formula, space group, theory, remark, magnetic moment [Bohr magnetons per atom]
Mn2OHF3, "Pm, no. 6", r2SCAN+U+rVV10, -, 0.00
BaRhSi, P4/nmm, DFT-PBE, -, 0.00
MnLi2S2, "I212121, no. 24", DFT-PBEsol, -, 0.00
AcGeN, "P21/c, no. 14", r2SCAN+rVV10, -, 0.00
Ni2FeSi2, "P-3m1, no. 164", DFT-r2SCAN, -, 0.00
IrScFeO6, "P312, no. 149", r2SCAN+U, the magnetic order is undecided, 0.00
CrSO4, C2/c, DFT-PBE, -, 0.00
HgCs2GeTe4, "I-42m, no. 121", r2SCAN+rVV10, -, 0.00
ordered EuI1.5Br0.5, "P21/m, no. 11", r2SCAN+rVV10, -, 2.33
Ni4TaP2, "P42/mnm, no. 136", DFT-r2SCAN, -, 0.00
Sn2CsBr5, "I4/mcm, no. 140", HSEsol, -, 0.00
Tl3PS4, "Cmc21, no. 36", r2SCAN+rVV10, -, 0.00